initially adsorbate-free Mo(110) slab with Br added at an areal density of 1.2 nm⁻², recoil ejection of MoBr from the surface, single trajectory, E_recoil = 9.467 eV, whole-group kick of MoBr (shared ligands counted) outward along the surface normal, 10 Mo-Mo + 2 Br-Mo anchoring bonds, Mo depth 2.09 Å below the highest atom, 0.84 nm² cell at 0 K / r²SCAN molecular dynamics / greatest force pulling the MoBr back 3.21 eV/Å / rise of the MoBr at the greatest force 1.31 Å / angle of its flight from the normal (as the MoBr comes clear) 22 degrees / kinetic energy of its lateral motion (as the MoBr comes clear) 0.03 eV / kinetic energy of its rotation and vibration (as the MoBr comes clear) 0.55 eV / kinetic energy of the slab (as the MoBr comes clear) 0.55 eV